Within HSE, a Si dangling bond (backed by two Si and one O) near the interface of HfO2/SiO2 on Si(001) (0.6 Å into the Si from interface 1, the upper (001) face of Si against SiO2, total charge -1, reaction: Si-H + H in a bond of the channel → bare Si + H2) (remark: one path at one site in one model; the bonds that change differ from those named; an end point may not be fully relaxed; this method missed its lab check) is found to have an energy of the final state relative to the initial state of -1.05 eV. Si_2O≡Si dangling bond near the Si(001)/HfO2 interface (0.6 Å into the Si from interface 2, the lower (001) face of Si against HfO2, total charge 0, reaction: Si-H + H′2 → Si-H′ + HH′) was studied in RPBE (remark: one path at one site in one model; the reactants have a lower arrangement; the products have a lower arrangement; the same calculation in HSE06 missed its lab check), where its energy of the final state relative to the initial state equals 0.45 eV. Within RPBE, an O vacancy near the monoclinic-HfO2(001)/amorphous-SiO2 interface (2.2 Å into the amorphous SiO2 from interface 1, total charge 0, reaction: Si-Si + H2 → Si-H + H-Si) (remark: one path at one site in one model; an end point may not be fully relaxed; may include a change elsewhere in the stack; the path dips below its end; not checked against measurements) is found to have an energy of the final state relative to the initial state of -0.30 eV. an O vacancy near the interface of amorphous HfO2 on amorphous InGaZnO4 (6.7 Å into the amorphous InGaZnO4 from interface 2, total charge 0, reaction: the O vacancy + H2 → 2 H on its cations) was studied in HSE (remark: one path at one site in one model; may include a change elsewhere in the stack; the reactants have a lower arrangement; the products have a lower arrangement; not checked against measurements), where its energy of the final state relative to the initial state equals -0.27 eV. the •Si≡N3 defect near the interface of Si3N4 on polar-face Al0.25Ga0.75N (5.1 Å into the amorphous Si3N4 from interface 2, the N face, (000-1), of Al0.25Ga0.75N against Si3N4, total charge 0, reaction: Si• + HF → Si-F + H) was studied in r²SCAN (remark: one path at one site in one model; the start was held apart, and is no minimum; the path dips below its start; not checked against measurements), where its energy of the final state relative to the initial state equals -0.41 eV. Within HSE, an N vacancy near the interface of Si3N4 on the polar faces of GaN (1.2 Å into the amorphous Si3N4 from interface 1, the Ga face, (0001), of GaN against Si3N4, total charge +2, reaction: H in the N vacancy → the vacancy + H on a nearby anion) (remark: one path at one site in one model; the products have a lower arrangement; not checked against measurements) is found to have an energy of the final state relative to the initial state of 0.12 eV. regular In-O bond near the a-Al2O3/a-In3GaZn2O8 interface (3.3 Å into the amorphous In3GaZn2O8 from interface 2, total charge 0, reaction: In-O + H2 → In-H + H-O) was studied in HSE (remark: one path at one site in one model; the bonds that change differ from those named; an end point may not be fully relaxed; the path dips below its end; not checked against measurements), where its energy of the final state relative to the initial state equals -0.01 eV. regular In-O bond near the a-Al2O3/a-InGaZnO4 interface (3.3 Å into the amorphous InGaZnO4 from interface 2, total charge 0, reaction: In-O + HF → In-F + H-O) was studied in r²SCAN (remark: one path at one site in one model; the start was held apart, and is no minimum; the start is hardly a minimum; the path dips below its start; not checked against measurements), where its energy of the final state relative to the initial state equals -0.74 eV.